Simulation summary

Formula	Symmetry	Theory	Result
Ag₃CuS₂	I4₁/a	DFT-r2SCAN	electron effective mass 0.46 m_e
CaAl₂Te₄	P4̄2m	DFT (LDA)	calculated band gap 1.13 eV